{"compound": "gas-phase dissociation SiCpCl3 → SiCl3 + Cp", "method": "PBE0-D3(BJ)//ωB97X-D3(BJ)", "remark": "not checked against measurements", "bond dissociation energy at 0 K [eV]": 3.06}
{"compound": "Pb interstitial in a-InGaZnO₄", "system": "averaged over the lowest-energy site in each cell", "method": "r2SCAN meta-GGA", "remark": "not checked against measurements; a learned potential made the glass; inside a band", "ε(+4/+2) − E_v [eV]": -0.04}
{"compound": "IrHF5 adsorbed on Ir(111)", "method": "rev-vdW-DF2", "remark": "some starts fell apart, so it may be short-lived", "q_ads (Bader) [e]": -0.93, "work function shift on adsorption at 1 adsorbate per 1.03 nm² [eV]": 1.59, "highest harmonic vibrational frequency of the adsorbate [cm⁻¹]": 1620}
{"compound": "organosilicate glass (SiCOH) with CH3/Si = 1 (Si₂₂C₂₂O₃₃H₆₆ model)", "system": "one NH3 molecule, energetically preferred site in one glass model, centered 2.28 Å from the nearest atom of the unperturbed network, closest approach H–H at 2.31 Å", "method": "rev-vdW-DF2 on r2SCAN+rVV10 geometries", "remark": "not checked against measurements; the glass is a bond-switching model", "dissolution energy (referenced to the free gas, negative if favorable) [eV]": -0.38}
{"compound": "the reaction Si3H8* → SiH3SiH2* + SiH3* on Si-terminated tetragonal MoSi2(112)", "method": "harmonic transition-state theory on RPBE//rev-vdW-DF2", "log10 of the reverse reaction rate per site in s⁻¹ at unit coverages and 300 °C": -6.3, "log10 of the reactive sticking coefficient at 300 °C": -13.7}
{"compound": "gaseous RhCl3", "system": "name: rhodium trichloride", "method": "ωB97M-V//ωB97X-D3(BJ)", "remark": "a ground state's spin is unsure", "cation relaxation energy (E_relaxed − E_neutral geometry) [eV]": -0.03, "ΔE for anion relaxation from the neutral equilibrium structure [eV]": -1.07}
{"compound": "ionizing collision of an electron with a free ZrOBr molecule producing ZrO + Br⁺ + 2e", "method": "r2SCAN-D4//ωB97X-D3(BJ)", "remark": "not checked against measurements; a ground state's spin is unsure", "thermodynamic energy threshold E_thr at 0 K [eV]": 16.15}
{"compound": "gas-phase dissociative ionization e⁻ + Ni(allyl)2 → Ni(allyl)⁺ + allyl + 2 e⁻", "method": "ωB97M-V//ωB97X-D3(BJ)", "remark": "not checked against measurements", "thermodynamic energy threshold E_thr at 0 K [eV]": 9.99}
{"compound": "a free-standing (101) film of 6 cation layers cut from rutile (P42/mnm) TiO2", "system": "2×1 cell, with 1 NH3 taken up on each face per 50 Å² cell", "method": "r2SCAN+rVV10", "remark": "not checked against measurements", "effective co-ordination number of cation layer 1, counting inwards from each face and averaging the two": 4.5, "effective co-ordination number of cation layer 2, counting inwards from each face and averaging the two": 5.7, "effective co-ordination number of cation layer 3, counting inwards from each face and averaging the two": 5.9}
{"compound": "gaseous WCl5(PMe3)", "system": "name: pentachloro(trimethylphosphine)tungsten", "method": "ωB97X-D3(BJ)", "length of the shortest bond between central W and ligand Cl [Å]": 2.275, "center-to-ligand d_max(W–Cl) [Å]": 2.323, "W–P interatomic distance [Å]": 2.551, "Cl-W-Cl bond angle (min.) [degrees]": 88, "largest chlorine–tungsten–chlorine bond angle [degrees]": 174, "minimum Cl-W-P angle [degrees]": 77}
{"compound": "slab model of the tetragonal HfO₂ (100) surface (P42/nmc, free-standing, 8 cation layers)", "system": "indexed in a 3.6 × 3.6 × 5.2 Å basis, double-sided H₂O adsorption, 5 per side per 37 Å² cell", "method": "one-shot HSE06 on r2SCAN+rVV10 orbitals and geometries", "remark": "not checked against measurements", "ΔE_bulk of the parent phase relative to the m-phase (P21/c) [meV per cation]": 155.5}
{"compound": "filled skutterudite Co₄SnSb₁₂", "system": "r²SCAN geometry", "method": "DFT (PBEsol)", "ballistic conductance per unit area across the (001) plane [×10¹⁵ S/m²]": 0.258, "ballistic conductance per unit area across the (110) plane [×10¹⁵ S/m²]": 0.279, "ballistic conductance per unit area across the (111) plane [×10¹⁵ S/m²]": 0.288}
{"compound": "cubic Ir₃Sn₇", "space_group": "Im-3m", "system": "r²SCAN geometry", "method": "r2SCAN meta-GGA", "ballistic conductance per unit area across the (001) plane [×10¹⁵ S/m²]": 0.0520, "ballistic conductance per unit area across the (110) plane [×10¹⁵ S/m²]": 0.0501, "ballistic conductance per unit area across the (111) plane [×10¹⁵ S/m²]": 0.0504}
{"compound": "aqueous cleavage of the Si-O bond of Si(CH3)(OH)2-OSiH3 (a cluster model of a low-k organosilicate) by HF with acetic acid", "system": "3 additional explicit water molecules, 1 M preassociated etchant, associative pathway", "method": "ωB97M-V/C-PCM//B3LYP-D4", "remark": "this method missed its lab check", "effective activation Gibbs energy at 25 °C (maximum rise above the lowest preceding minimum, reactants included) [kJ/mol]": 67.1, "log10(k_Eyring/s⁻¹) per bond at 25 °C with 1 mol/L pre-associated etchant": 1.0}
{"compound": "the reactant complex of the gas-phase oxidative addition Ru(PhEt) + NH3 → RuH(PhEt)(NH2)", "system": "triplet; PhEt: ethylbenzene", "method": "ωB97X-D3(BJ)", "nitrogen–hydrogen distance for the bond that the reaction cleaves [Å]": 1.01, "Mayer bond order of the N–H bond broken in the reaction": 0.98, "Ru–N distance (bond formed in the reaction) [Å]": 2.23, "Ru–N Mayer BO (bond made in the reaction)": 0.32, "Ru–H distance (bond formed in the reaction) [Å]": 2.75, "Ru–H Mayer BO (bond made in the reaction)": 0.00}
{"compound": "polar o-HfO₂ with 50% of the cations replaced by Zr", "system": "cell and ions relaxed to zero stress, single Hf₁₆Zr₁₆O₆₄ SQS cell", "method": "HSE06 hybrid DFT", "unit-cell parameter a [Å]": 5.256, "unit-cell dimension along the b axis [Å]": 5.046, "c-axis lattice constant [Å]": 5.072}
{"compound": "gas-phase dissociative electron attachment e⁻ + Rh(hfac)(CO) → Rh(hfac)⁻ + CO", "system": "hfac: hexafluoroacetylacetonato", "method": "r2SCAN-D4//ωB97X-D3(BJ)", "remark": "not checked against measurements", "thermodynamic energy threshold E_thr at 0 K [eV]": 0.58}
{"compound": "Mo(CH2CHCH2)Cp(CO)2 adsorbed on Mo(110) precovered with 1.7 CH2CHCH2 per nm²", "system": "supercell area of 1.75 nm²", "method": "rev-vdW-DF2", "remark": "this method missed its lab check on clean surfaces; an adsorbed state may be short-lived; it may split as it lands", "adsorption energy relative to that on the clean surface (positive = destabilized) [eV]": 0.40}
{"compound": "InAs", "space_group": "P63mc", "system": "inclusion of four cubically stacked layers on (0001), both faces together", "method": "PBEsol on r2SCAN geometries", "electron potential-energy step across the fault, towards the cation face [eV]": -0.029}
{"compound": "H₂ on H/Ru(0001) at an H precoverage of 7.9 atoms/nm²", "system": "supercell area of 1.02 nm²", "method": "rev-vdW-DF2", "remark": "this method missed its lab check on clean surfaces; it may split as it lands", "adsorption energy relative to that on the clean surface (positive = destabilized) [eV]": 0.00}
{"compound": "amorphous Ga₂O₃", "system": "Ga atom (with a share of the trapped electrons; neighbours O at 1.90, 1.90 and 1.93 Å; nearest metal Ga at 2.60 Å; 1.36 Å from the defect) at an O vacancy (charge 0; the missing O was bonded to 3 Ga; nearest metals Ga at 1.4 Å, Ga at 1.6 Å, Ga at 2.1 Å, Ga at 3.0 Å and Ga at 3.4 Å)", "method": "r2SCAN meta-GGA", "remark": "a learned potential made the glass", "n_s(defect) − n_s(no defect) within the same atom's sphere": 0.10}
{"compound": "low-cristobalite SiO₂(101) carrying 4.9 single silanol (≡Si–OH) sites per nm²", "system": "etch step (*O)3Si(CH3) + HF(g) → (*O)3SiF + CH4(g) (HF replacing CH3), cell area 1.63 nm²", "method": "rev-vdW-DF2//r2SCAN+rVV10", "remark": "not checked against measurements", "energy of adsorption before reaction (negative = favourable) [eV]": -0.57, "E(separated products) − E(separated reactants) [eV]": -1.26, "ΔE_r for the most favorable site identified (isolated reactants → isolated products) [eV]": -1.37, "E(adsorbed products) − E(separated reactants) [eV]": -1.34, "desorption energy E_des of the volatile product [eV]": 0.07}
{"compound": "Ti–Lu pair (neutral atoms, isolated)", "system": "stationary Ti atom bombarded by Lu at the stated lab energy, classical treatment, repulsive wall only, lowest state found", "method": "scalar-relativistic r2SCAN", "remark": "not checked against measurements", "stopping cross section due to elastic nuclear collisions at 466 eV [eV Å²]": 626, "stopping cross section due to elastic nuclear collisions at 1397 eV [eV Å²]": 1200, "stopping cross section due to elastic nuclear collisions at 4655 eV [eV Å²]": 2260, "stopping cross section due to elastic nuclear collisions at 13966 eV [eV Å²]": 3620}
{"compound": "perovskite SrTiO3 with 6 Sn for Ti in 8 formula units", "system": "one quasi-random cell, stress-free, space group P21", "method": "HSE06 on r2SCAN+rVV10 geometries", "remark": "not checked against measurements", "calculated band gap [eV]": 4.32}